- amorphous In-Ga-Zn oxide (In:Ga:Zn = 1:4:1), O atom (bonded to 3 Ga; 2.01 Å from the defect) at interstitial H (charge +1; as a hydroxyl; nearest metals Ga at 2.3 Å, Ga at 2.6 Å, In at 2.7 Å, Zn at 3.0 Å and Ga at 3.2 Å): r²SCAN (remark: not checked against measurements; a learned potential made the glass; without the cell's charged background, about 0.2 eV higher per unit of positive charge; with the core hole its sign may differ) initial-state O 1s core-level binding energy shift relative to the O average in the defect-free film 1.05 eV, O 1s binding energy shift in the initial-state approximation, relative to the same atom without the defect 0.37 eV
- Zr_W substitutional defect in amorphous W64B20N16, mean across local environments, one per site: PBEsol on r2SCAN geometries (remark: not checked against measurements; a learned potential made the glass; some hops differ from the host atom's; sites were chosen for an easy hop of the host's atom) defect-pair binding energy with a neighbouring V_W (positive: attractive, negative: repulsive) 0.71 eV
- initially clean Ru(10-10) after adsorption of 6.5 H atoms per nm², removal of one surface atom as Ru(g), in-plane supercell area: 0.92 nm2: RPBE//r2SCAN+rVV10 (remark: not checked against measurements; an upper bound; its electronic state is in doubt; r2SCAN+rVV10's magnetism here may be an artefact) energy of removal at the most favourable site found, using surface ligands where any are needed 6.96 eV
- C2H2 adsorbed on Si(111), with one H on each top Si atom, coverage 0.87 per nm², intact: RPBE-D3//r2SCAN+rVV10 (remark: not checked against measurements) ΔE_ads (negative means binding) -0.12 eV